Crystal & Case & Theory & Remark & Result \\
\hline
amorphous Si$_3$N$_4$ with surface densities of 4.3 NH$_2$ and 4.3 NH per nm² & reaction [CH3O3S]* + Hf(NMe2)4 → NMe2* + [CH3O3S]Hf(NMe2)3 (Hf(NMe2)4 = tetrakis(dimethylamido)hafnium) at a full inhibitor layer of methanesulfonic acid (bound by MeSO3H + NH2* → CH3SO3* + NH3; 3.4 per nm²), 1.16 nm² cell, gas at 10 Pa & transition-state theory on rev-vdW-DF2//r2SCAN+rVV10 & not checked against measurements; a higher saddle may lie on the way; an unconfirmed saddle; its edge-sharing tetrahedra may be unusually reactive; one patch of a glass that a learned potential made; the slab has a lower form; with estimated vibrations & log10 of the net rate per site in s⁻¹, ignoring competing reactions (150 °C) -43.1; log10 of the net rate per site in s⁻¹, ignoring competing reactions (250 °C) -36.1; log10 of the net rate per site in s⁻¹, ignoring competing reactions (350 °C) -31.4 \\
amorphous SiO$_2$ surface bearing 4.1 OH groups per nm² & reaction O-H* + MoCl5 → O-MoCl4* + HCl at a full inhibitor layer of butylphosphonic acid (bound by BuPO3H2 + OH* → PC4H10O3* + H2O; 3.4 per nm²), 1.45 nm² cell, gas at 10 Pa & transition-state theory on rev-vdW-DF2//r2SCAN+rVV10 & not checked against measurements; a higher saddle may lie on the way; from a constrained structure, not a true saddle; one patch of a glass that a learned potential made; the slab has a lower form; with estimated vibrations & log10 of the net rate per site in s⁻¹, ignoring competing reactions (250 °C) -24.3; log10 of the net rate per site in s⁻¹, ignoring competing reactions (400 °C) -19.0; log10 of the net rate per site in s⁻¹, ignoring competing reactions (550 °C) -15.6 \\
Ru(0001) (clean surface) & reaction [C2H5O]* + HfI4 → I* + [C2H5O]HfI3 at a full inhibitor layer of ethanol (bound by EtOH → C2H5O* + ½ H2; 5.7 per nm²), less one molecule per cell,, 1.57 nm² cell, gas at 10 Pa & transition-state theory on rev-vdW-DF2//r2SCAN+rVV10 & not checked against measurements; a lower path may exist; from a constrained structure, not a true saddle; the separated products may be too high; the top may be a constrained point on the way into the layer; with estimated vibrations & log10 of the net rate per site in s⁻¹, ignoring competing reactions (150 °C) -3.1; log10 of the net rate per site in s⁻¹, ignoring competing reactions (250 °C) -2.9; log10 of the net rate per site in s⁻¹, ignoring competing reactions (350 °C) -2.7 \\